Computed values

monoclinic Mn6Fe7 (No. 12) was studied in r2SCAN meta-GGA, where its largest atomic moment equals 3.53 μB, its magnetisation equals 1.56 T, its size of the spin polarisation at Fermi level equals 4 % and its lead of parallel spins over the best other order equals -82 meV per magnetic atom.

Within r2SCAN+U ΔSCF, scaled to measurement, rhombohedral Gd3YO6 (No. 148) is found to have an estimated energy of Ce³⁺'s lowest 4f-5d absorption of 3.16 eV.

Within r2SCAN+U, inverse spinel nickel aluminate (No. 74) is found to have a largest atomic moment of 1.67 μB, a magnetisation of 0.00 T and a lead of parallel spins over the best other order of -7 meV per magnetic atom.

tetragonal Li4OBr2 (No. 139) was studied in r2SCAN+D4, where its bulk modulus equals 36 GPa.